1. α-cristobalite SiO2(101) slab bearing 4.9 single silanols (≡Si-OH) per square nanometer of surface, band of the bend of CH bonded to two C and Ru (mixed with the C-C stretch of CH bonded to two C and Ru; umbrella of CH3 bonded to C; the highest in wavenumber of 5 such; 2 modes per cell) at the reacting site after the step O-H* + Ru(EtCp)(dmpd) → O-Ru(EtCp)* + Hdmpd (dmpd = 2,4-dimethylpentadienyl), cell area 1.6 nm²: r2SCAN+rVV10 (remark: such values missed their lab check in r2SCAN+rVV10; the product may have lower forms) harmonic wavenumber of the band's lowest mode 1394 cm-1, harmonic wavenumber of the band's highest mode 1405 cm-1